palmierite (potassium lead sulfate) was studied in DFT (r2SCAN), where its nearest neighbours (S–O) equals 1.47 Å, its nearest neighbours (Pb–O) equals 2.63 Å and its nearest neighbours (K–O) equals 2.70 Å.